formula, symmetry, system, measured, functional, remark, result
ordered W₀.₅Mo₀.₅Se₀.₅Te₁.₅, "P3m1, trigonal", "Br_Se, sublattice concentration 1/4", -, DFT-r2SCAN, doubtful: it includes the strain energy of another functional's geometry, substitutional energy 0.94 eV
ordered MoS₁.₅Se₀.₅, "Pm, monoclinic", -, -, DFT (LDA), doubtful: it includes the strain energy of another functional's geometry, enthalpy of formation -1.00 eV atom⁻¹
CoFe(100) surface, "Cmmm, orthorhombic", d_slab = 9.7 Å, -, DFT-PBEsol, doubtful, magnetic moment 2.27 μB/atom
HfZrCN, R3m, "S substituting for N, 1 in 7", -, DFT-PBE, -, D(E) averaged from about 0.4 eV below to about 0.4 eV above EF 0.251 states/eV per atom
Si2CGe, P3m1, "(11-20) surface, 5.2 Å film", -, DFT (LDA), doubtful: it includes the strain energy of another functional's geometry, γ_surf 0.94 J m⁻²
ordered Zn₀.₅Hg₀.₅S₀.₅Te₀.₁₂₅Se₀.₃₇₅, "P3m1, trigonal", -, -, DFT-r2SCAN, doubtful: it includes the strain energy of another functional's geometry, enthalpy of formation -0.50 eV atom⁻¹
RuIrO₄, "Cmmm, orthorhombic", "Sb_Ir, sublattice concentration 1/4", -, DFT (LDA), doubtful: it includes the strain energy of another functional's geometry, substitutional energy -0.03 eV
ferroelectric LiNbO₃(11-20) surface, -, d_slab = 10.3 Å, "bulk LiNbO3 (R3c): smallest direct gap = 3.9 eV (single crystal, 298 K, direct transition)", DFT-PBEsol, -, calculated minimum direct band gap 3.108 eV
Mo4SSe7, P3m1, "neutral Mo vacancy (site 2 of 4), 36-atom cell", -, PBE+D3(BJ), -, average nearest-neighbor outward relaxation at the defect site -0.041 Å; maximum atomic displacement in the host lattice 0.044 Å
chalcopyrite AgGaSe₂(110) surface, "I-42d, tetragonal", d_slab = 8.4 Å, -, DFT-r2SCAN, -, valence band maximum below the vacuum level 5.93 eV
SrSi₂(001) surface, "P4₁32, cubic", d_slab = 9.8 Å, -, DFT-HSE06, -, vacuum work function 3.82 eV
CdSb(010) surface, "Pbca, orthorhombic", d_slab = 12.4 Å, -, vdW-DF-cx, -, γ_surf 0.49 J m⁻²
ordered Hf₀.₅Zr₀.₅O₂(110) surface, "I4₁/a, tetragonal", d_slab = 5.4 Å, -, HSE03, -, calculated minimum direct band gap 4.074 eV
AgAuCu3Al5, Cm, -, -, DFT-PBE, -, atomic volume 15.5 Å^3/atom
ordered Hf₀.₂₅Zr₀.₇₅N, "P-6m2, hexagonal", "C_N (next to 3 Hf and 3 Zr), sublattice concentration 1/16", -, DFT-PBE, doubtful, substitutional energy 1.78 eV
PtS₂, "P-3m1, trigonal", "nanosheet, 4-layer slab", -, rSCAN, -, valence band maximum below the vacuum level 5.57 eV